Calculated properties

| Formula | Theory | Lattice parameter along the a axis [Å] | c lattice constant [Å] | measured |
|---|---|---|---|---|
| wurtzite CdSe | r²SCAN+rVV10 | 4.317 | 7.041 | a = 6.05 Å |